At the HSE06 on r2SCAN geometries level, a Zn atom (bonded to 3 O; to 4 O without the defect; 2.55 Å from the defect) at an O vacancy (charge +2; the missing O was bonded to 1 In, 1 Ga and 1 Zn; nearest metals Ga at 2.4 Å, Zn at 2.6 Å, In at 2.6 Å, Ga at 2.8 Å and Ga at 2.9 Å) in amorphous indium gallium zinc oxide with an atomic ratio of In:Ga:Zn = 1:4:1 (remark: such values missed their lab check; a learned potential made the glass) shows a C_Q (e²qQ/h) of ⁶⁷Zn of 56.5 MHz. According to PBEsol on r2SCAN+rVV10 geometries, a ferroelectric Pca2_1 Hf<sub>0.5</sub>Zr<sub>0.5</sub>O<sub>2</sub>(001) film sandwiched between Ti-terminated TiN(111) electrodes under short-circuit conditions (8 cation planes thick, ordered alloy, rock-salt TiN strained to fit the film, abrupt single-domain model, polarization counted from cubic fluorite, with 1/2 H added for each outermost cation at its top interface) (remark: not checked against measurements) has a difference in average electron barrier height of the two interfaces (polarization up minus down) of 0.46 eV and an energy difference between polarization states (up minus down) of 0.08 J m-2. At the DFT-r2SCAN level, chromium impurity at the CSL Σ5 (310)[001] symmetric tilt boundary in fcc copper (segregation site: most compressed Cu, boundary area per solute atom = 0.81 nm²) (remark: this method missed its lab check) shows a ΔE<sub>seg</sub> (bulk Cu substitutional reference, negative = exothermic segregation) of 0.28 eV. At the transition-state theory on r2SCAN+rVV10 level, the reaction O-H* + SiH3(NsBu2) → O-SiH2(NsBu2)* + H2 (first ligand exchange; NsBu2 = di-sec-butylamido) on low-cristobalite SiO<sub>2</sub>(101) carrying 4.9 single (Q³) SiOH groups per 100 Å² (A<sub>cell</sub> = 1.63 nm²) (remark: this method missed its lab check on barriers) shows a base-10 log of the elementary-step rate constant, in s⁻¹, from the adsorbed initial state at 100 °C of -6.9, a base-10 log of the elementary-step rate constant, in s⁻¹, from the adsorbed initial state at 200 °C of -2.9, a base-10 log of the elementary-step rate constant, in s⁻¹, from the adsorbed initial state at 300 °C of -0.3 and a base-10 log of the elementary-step rate constant, in s⁻¹, from the adsorbed initial state at 400 °C of 1.5. According to r2SCAN ΔSCF on r2SCAN+rVV10 geometries, an F atom (in C5HF6O2; bonded to C; one of 6 alike) of reacted hexafluoroacetylacetone (enol) (split into C5HF6O2 (on Ti) and H (on O)) on clean rutile-TiO<sub>2</sub>(110) slab (coverage 0.87 × 10¹⁴ cm⁻²) (remark: not checked against measurements; other products may be lower) has a core-level F 1s binding-energy shift relative to F bonded to C in gaseous Hhfac, a mean over 6 such atoms of -0.85 eV, an initial-state part of the F 1s shift (relative to F bonded to C in gaseous Hhfac, a mean over 6 such atoms) of 0.27 eV and a final-state (screening) part of the F 1s shift (relative to F bonded to C in gaseous Hhfac, a mean over 6 such atoms) of -1.12 eV. At the harmonic transition-state theory on optB88-vdW//rev-vdW-DF2 level, the surface step TaBr<sub>5</sub>* + H* → TaBr<sub>4</sub>* + HBr* on the Al-terminated Al<sub>3</sub>Ta(110) surface carrying 17.2 preadsorbed H per nm² (slab cell with a surface area of 1.4 nm²) (remark: the same calculation in rev-vdW-DF2 missed its lab check on clean surfaces' barriers; the surface itself rearranges; the layer rearranges into a higher form than its reference, and a lower one may exist; it may split as it lands; the barrier may be too high, as the path starts above the reactants' lowest state; close to its periodic image, so may depend on the cell's size; the search may have missed a lower arrangement of the layer; may include a further rebuilding of the surface; the path's real top is probably higher; only an estimate, as no saddle converged; may be too fast, as any rise to the separated fragments isn't counted) shows a log10 of the forward rate constant in s⁻¹ at 200 °C, per site at unit coverages of -25.5, a log10 of the forward rate constant in s⁻¹ at 300 °C, per site at unit coverages of -18.7 and a log10 of the forward rate constant in s⁻¹ at 400 °C, per site at unit coverages of -13.9. At the r2SCAN+rVV10 level, a freestanding (010)-oriented film of θ-phase Al<sub>2</sub>O<sub>3</sub> (C2/m, 10 cation layers thick) (hkl relative to a 11.8 Å × 2.9 Å × 5.6 Å cell, unpassivated) (remark: not checked against measurements) shows a longitudinal surface stress along the 5.61 Å edge of the surface cell (negative if compressive) of -0.40 N/m and a diagonal component of the surface stress tensor perpendicular to the 5.61 Å lattice vector (tension taken as positive) of 3.42 N/m. According to DFT-r2SCAN, cubic SrTiO<sub>3</sub>:Zr (Pm-3m) with Zr_Ti on 3.7% of Ti sites, 6.2×10²⁰ cm⁻³ (without spin-orbit coupling, periodic arrangement of neutral dopant atoms, undoped bulk r2SCAN cell dimensions) (remark: not checked against measurements; forms that distort the whole host were lower) has a VBM energy of the doped crystal relative to the pristine VBM, after alignment at the host cores of -0.016 eV, a spectral weight retained by the valence band edge of 100 %, a zirconium character of the valence band edge of 0.0 %, a shift of the conduction band minimum on doping, referenced to the host atomic cores of 0.019 eV, a spectral weight retained by the conduction band edge of 90 % and a CBM weight on Zr of 0.4 %. At the DFT-HSE06 level, interstitial oxygen near the interface between amorphous Al<sub>2</sub>O<sub>3</sub> and the underlying amorphous InGaZn<sub>4</sub>O<sub>7</sub> (6.4 Å deep in the amorphous InGaZn<sub>4</sub>O<sub>7</sub> measured from interface #2, number of In bonds 3 for charge 0 e and 3 for charge -2 e) (remark: one site in one model; a metastable level; the glass itself may hold the carrier; the defect moves or rebonds away from this site; its depth differs with its charge; this method missed its lab check) shows an ε(0/-1) − E<sub>VBM</sub>, a-InGaZn<sub>4</sub>O<sub>7</sub> of 2.26 eV, an E<sub>C</sub> − E<sub>t</sub> (0/-1, a-InGaZn<sub>4</sub>O<sub>7</sub>) of 0.22 eV, an ε(0/-1) − E<sub>VBM</sub>, a-Al<sub>2</sub>O<sub>3</sub> of 2.43 eV and an E<sub>C</sub> − E<sub>t</sub> (0/-1, a-Al<sub>2</sub>O<sub>3</sub>) of 3.01 eV. According to ωB97M-V//ωB97X-D3(BJ), the exit-channel complex of the gas-phase Ti(CH<sub>3</sub>)<sub>3</sub>F + Al(CH<sub>3</sub>)<sub>3</sub> → Ti(CH<sub>3</sub>)<sub>4</sub> + Al(CH<sub>3</sub>)<sub>2</sub>F ligand exchange (spin singlet) (remark: not checked against measurements) has a relative enthalpy at 298 K (vs. separated reactants) of -59.1 kJ/mol. At the DFT-r2SCAN level, interstitial tin (Sn<sub>i</sub>) diffusion in HfB<sub>2</sub> [P6/mmm, #191] shows a magnetic moment of Sn in the lowest-energy state of 0 μ_B, a relaxation volume Ω<sub>rel</sub> of the lowest-energy state of 32.5 Å3, a closest Sn-B contact in the lowest-energy structure of 2.11 Å and a closest Sn-Hf contact in the lowest-energy structure of 2.65 Å. At the DFT-r2SCAN level, ZnO (space group P63mc) with 1.39% Y occupancy of the Zn sites (5.9×10²⁰ Y atoms per cm³) (without spin-orbit coupling, periodic arrangement of neutral dopant atoms, undoped bulk r2SCAN cell dimensions) (remark: not checked against measurements) shows an ε<sub>F</sub> − ε<sub>c</sub> for rigid undoped-host bands at matched electron concentration of 0.869 eV and a rigid-band DOS at E<sub>F</sub> of the host at the same n-type carrier concentration of 1.4e+21 per eV per cm³. At the r2SCAN+rVV10 level, the band of the antisymmetric Hf-O stretch of O bonded to three Hf (mixed with the antisymmetric Hf-O stretch of O bonded to two Hf; skeletal bend at Hf bonded to seven O; one mode per cell) at the reacting site after the step HfCl3* → HfCl2* + Cl* (earlier: HfCl4 dissociates at its bond to Cl) on adsorbate-free monoclinic HfO<sub>2</sub>(-111) (1.3 nm² per periodic cell) (remark: the product may have lower forms; less sure, as it couples to atoms that were held) shows a fraction of the band's vibrational character from the assigned motion of 46 %. According to LC-ωPBE-D3(BJ)/SMD//B3LYP-D4, the Si(OH)F<sub>2</sub>-CH<sub>3</sub> + H2O reaction (aqueous, NH<sub>3</sub>-assisted, Si-C cleavage, low-k OSG cluster model) (plus 3 explicit H2O, etchant conc. 1 M, proceeding associatively) (remark: this method missed its lab check) has a Gibbs free energy of the reactant complex relative to the separated reactants at 25 °C of 7.5 kJ/mol, a G(TS1) − G(separated reactants) for Si–O bond formation with H transfer at 25 °C of 46.8 kJ/mol, a free energy of the adduct intermediate relative to the isolated reactants at 25 °C of 7.2 kJ/mol, a Gibbs energy of the Si–C cleavage/H-transfer transition state (TS2) at 25 °C measured from the reactants at infinite separation of 146.7 kJ/mol and a free energy of the product complex with respect to the isolated reactants at 25 °C of -77.6 kJ/mol. According to DFT-HSE06, Be on Al's site next to Ca on Al's site in wurtzite AlN [P63mc] (in its lowest form at each charge) (remark: not checked against measurements) has a lowest principal value of the force dipole tensor at defect charge q = 0 (positive when it dilates the crystal) of -0.1 eV, a middle principal value of the elastic dipole tensor P<sub>ij</sub> at q = 0 (positive = expands the crystal) of 8.2 eV and an elastic dipole tensor, max. principal value (q = 0, > 0 for expansion) of 16.4 eV. According to rev-vdW-DF2, MoOCl<sub>3</sub>* + B* → MoOCl<sub>2</sub>* + BCl* on Mo(110) (23.2 B/nm² precoverage) (slab cell with a surface area of 1.12 nm²) (remark: this method missed its lab check on clean surfaces' barriers) has an E<sub>act</sub> vs. separately adsorbed reactants of 0.88 eV. According to r2SCAN ΔSCF, an O atom (neighbours Ga at 1.97 Å (which has 5 O), Ga at 2.05 Å (6 O), In at 2.33 Å (6 O), In at 2.33 Å (6 O)) in amorphous ternary oxide containing indium and gallium in a mole ratio of 3 to 1 (pristine, quenched model 6) (remark: not checked against measurements; a learned potential made the glass) has an O 1s XPS binding energy shift vs. the mean over O atoms in the defect-free film of -0.43 eV. At the dielectric-dependent r2SCAN hybrid on r2SCAN geometries level, Fe on Si's site at the Si core of the basal 30° Shockley partial in SiC [P6<sub>3</sub>mc, #186] (4H polytype, Burgers vector 1/3⟨1-100⟩, line along ⟨11-20⟩, glide plane (0001), core structure: glide set, with its core atoms paired along the line, one defect per 12.3 Å of line) (remark: the same calculation in r2SCAN missed its lab check in Si) shows a binding energy to the dislocation (positive = attractive) for a mid-gap Fermi level, charge state 0 at the core and -1 in the bulk of 0.98 eV. At the r2SCAN-D4//ωB97X-D3(BJ) level, the reactant complex of the gas-phase ligand exchange TiHCpCl2 + BH3 → TiH2CpCl + BH2Cl (spin singlet) (remark: not checked against measurements) shows a relative enthalpy at 298 K (vs. separated reactants) of -174.7 kJ/mol. According to DFT-r2SCAN, an O atom (bonded to 4 Zn; 2.00 Å from the defect) at an O vacancy (charge +2; the missing O was bonded to 1 In and 2 Zn; nearest metals Zn at 2.0 Å, Zn at 2.1 Å, In at 2.2 Å, Zn at 3.4 Å and Zn at 3.6 Å) in amorphous ternary oxide containing indium and zinc in a mole ratio of 1 to 1 (remark: such values missed their lab check; a learned potential made the glass) has a NQCC C_Q for ¹⁷O of 0.78 MHz and an electric field gradient asymmetry parameter of 0.78. At the HSE06 ΔSCF on r2SCAN geometries level, Cu<sub>Al</sub> in rhombohedral LaAlO<sub>3</sub> [R-3c, #167] (charge -2, atom: O with 1 Al at 1.80 Å, 1 Cu at 2.08 Å and 4 La at 2.40 to 2.88 Å, 2.1 Å from the defect) (remark: such values missed their lab check) shows a binding-energy shift of the O 1s photoemission peak from its position in the defect-free material of -0.89 eV. At the DFT-r2SCAN level, an N dangling bond (backed by three Ga) near the interface of Al<sub>2</sub>SiO<sub>5</sub> on GaN(0001) (1.1 Å into the GaN from interface 2, the N face, (000-1), of GaN against Al2SiO5, total charge +1, reaction: among the atoms of N-H + H on an anion, a step that breaks N-H and O-H and forms N-H and O-H) (remark: one path at one site in one model; the reactants have a lower arrangement; not checked against measurements) shows a ΔE = E<sub>final</sub> − E<sub>initial</sub> of 0.00 eV. According to DFT-r2SCAN, a N<sub>P</sub>-Si<sub>In</sub> pair in cubic InP [F-43m, #216] (charge state +1) has an average net Bader charge of 3 phosphorus atoms at a distance of 2.8 Å from the defect centre of -1.01 e, an average net Bader charge of 3 indium atoms at a distance of 2.9 Å from the defect centre of 0.94 e, an average net Bader charge of 6 phosphorus atoms at a distance of 4.3 Å from the defect centre of -0.82 e, an average net Bader charge of 2 indium atoms at a distance of 4.3 Å from the defect centre of 0.82 e and an average net Bader charge of 2 indium atoms at a distance of 5.1 Å from the defect centre of 0.83 e. At the PBEsol on r2SCAN geometries level, Mo migration by the vacancy mechanism in ZrC [Fm-3m] (on Zr's site, paired with a vacancy of Zr) (remark: not checked against measurements) shows a vacancy–solute binding energy, positive for attraction of 0.79 eV.